Calculated properties

Nb2TiSiC4 (space group P3m1) by HSE06 => density of states within about 0.4 eV of the Fermi level 0.308 states/eV per atom
BiAs3 (space group R-3m), neutral vacancy on the bismuth sublattice, 32 atoms/cell by HLE17 => density of states within about 0.4 eV of the Fermi level 0.276 states/eV per atom
MnFe4Co3 (space group R-3m), lithium on the manganese site, 1 in every 4 substituted by PBEsol => density of states within about 0.4 eV of the Fermi level 0.792 states/eV per atom, spin polarisation near the Fermi level 15.50 %, net spin moment of the cell 65.5 μB, largest spin moment on one atom 2.666 μB
Y3TiGa12 (space group P4/mmm), neutral nitrogen interstitial, 32 atoms/cell by PBEsol => density of states within about 0.4 eV of the Fermi level 0.403 states/eV per atom
SrCa2Mg9 (space group R-3m) by SG4 => density of states within about 0.4 eV of the Fermi level 0.619 states/eV per atom
Ta2CSeS (space group P2/m) by HSE06+D3(BJ) => density of states within about 0.4 eV of the Fermi level 0.192 states/eV per atom, energy of mixing from Ta2CS2 and Ta2CSe2 in the R-3m structure 0.423 meV/atom
Ba2AgIn2 (space group C2/m), thallium on the indium site (3-fold site), 1 in every 12 substituted by rev-vdW-DF2 => density of states within about 0.4 eV of the Fermi level 0.592 states/eV per atom
Mg4Ag3In (space group P4/mmm), neutral In vacancy, 64-atom cell by HSE06 => density of states within about 0.4 eV of the Fermi level 0.230 states/eV per atom
MnFe4Co (space group P3m1) by MS-PBEl => density of states within about 0.4 eV of the Fermi level 1.294 states/eV per atom
MgAu8Ga2 (space group P-1), neutral antisite gallium on the gold sublattice (site 4 of 4), 33 atoms/cell by r²SCAN => density of states within about 0.4 eV of the Fermi level 0.262 states/eV per atom
TaMo3Se4Te4 (space group P1), neutral vacancy on the selenium sublattice (site 2 of 4), 24 atoms/cell by HSE03 => density of states within about 0.4 eV of the Fermi level 0.114 states/eV per atom
Mn6Ge2P (space group P-62m) by HSE06 => density of states within about 0.4 eV of the Fermi level 0.373 states/eV per atom, spin polarisation near the Fermi level -14.26 %, largest spin moment on one atom 3.693 μB